DFT-HSE06 predicts that O interstitial defect in the vicinity of the monoclinic ZrO2(001)/a-SiO2 interface (4.1 Å inside a-SiO2 from interface 1, Si coordination number 2 (q = 0) and 2 (q = -2)) (remark: one site in one model; the defect moves or rebonds away from this site; its depth differs with its charge) has a net spin polarization N↑ − N↓ in charge state -2 of 0.00 μB, a shortest interatomic distance from the O atom to a bonded neighbour, Si, charge state -2 of 1.602 Å and an IAO-based partial atomic charge on O at total charge -2 of -0.94 e.

LDA on r2SCAN+rVV10 geometries gives an M-phase (P21/c) ZrO2 (001) film with 6 layers of metal ions and vacuum on both sides (bare 2×1 supercell of 54 Å² with 2 La substituting for Zr and 1 O vacancy, dopants in cation layer 2 from the surface) (remark: the same calculation in r2SCAN+rVV10 missed its lab check; includes a lasting rearrangement of the host; the doped film is only metastable with the dopants in the middle) an energy change on moving La from the middle of the film to the given site (negative if favorable) of -0.618 eV per La.

harmonic transition-state theory on optB88-vdW//rev-vdW-DF2 gives the reaction MoO2I2* → MoOI2* + O* on Mo(110) precovered with 10.7 O per nm² (1.12 nm² cell) (remark: the same calculation in rev-vdW-DF2 missed its lab check on clean surfaces' barriers; the layer has a lower arrangement that the search missed; the barrier may be far too high, as the path may not begin at the reactant's lowest pose; the layer rearranges into a higher form than its reference, and a lower one may exist) a decadic logarithm of the reactive sticking coefficient at 300 °C in the absence of blocking by the layer of 0.0.

HSE06 on r2SCAN geometries gives a Zn atom (bonded to 4 O; 2.99 Å from the defect) at an O vacancy holding one H (charge +1; as H on metal; the missing O was bonded to 2 In and 1 Ga; nearest metals Ga at 1.9 Å, In at 2.3 Å, In at 2.3 Å, Zn at 3.0 Å and In at 3.7 Å) in In-Ga-Zn oxide (amorphous, 1:2:1 metal atomic ratio) (remark: such values missed their lab check; a learned potential made the glass) a ⁶⁷Zn C_Q of -24.0 MHz.

rev-vdW-DF2 predicts that an ordered monolayer of the carboxylic acid C8H8O2 (R-COOH → RCOO* + ½ H2, R = benzyl) on bare Ir(111) (3.93 molecules per nm², 2 per cell) (remark: not checked against measurements; a thicker slab probably binds a little more strongly) has an energy change per molecule on reaction of the gas with the uncoated surface (negative if energy is released) of -1.35 eV and an area-normalised energy of reaction between the uncoated substrate and the vapour (negative when exothermic) of -5.3 eV/nm².

HSE06-D3(BJ)//r2SCAN+rVV10 gives the reaction O-H* + O-Ta(NMe2)4* → (O)2Ta(NMe2)3* + HNMe2 (later ligand exchange; following O-H* + Ta(NMe2)5 → O-Ta(NMe2)4* + HNMe2; the grafted Ta is bonded to two O of the surface) on hydroxylated monoclinic ZrO2(001), with 7.5 bridging OH per nm² (in-plane supercell area of 1.07 nm²) (remark: not checked against measurements) a best-site reaction energy to the separated products of 0.65 eV and an energy change to the adsorbed products, before desorption of -0.45 eV.

a mean-field microkinetic model on RPBE//rev-vdW-DF2 (worse than guessing on published processes) gives thermal-mode ALD of IrAl, step 1 Ir(CH2CHCH2)(CO)3, step 2 Al(CH3)2Cl, step 3 H2, on the IrAl(110) growth surface with both Al and Ir in the terminating layer (doses: 10 Pa for 2 s then 100 Pa for 10 s then 100 Pa for 10 s, with 5 s purges) (remark: this model missed its lab check; growth from the precursor alone may be false; the model has no sink for the precursor's carbon, so any that stays limits growth; self-limited growth, off the film's composition, with solid C favoured) a net Al growth per cycle at 200 °C of 0.031 atoms/nm².

DD-r2SCAN predicts that Al on Ga's site next to interstitial N in wurtzite GaN (space group P63mc) (in its lowest form at each charge) (remark: not checked against measurements) has a lowest eigenvalue of the elastic dipole tensor in charge state 0 (positive for lattice expansion) of 6.9 eV, an intermediate principal elastic dipole component, charge 0 (sign convention: positive = expansive) of 10.1 eV and a highest principal component of the elastic dipole tensor, P_max (charge state 0, positive for expansion of the host) of 16.9 eV.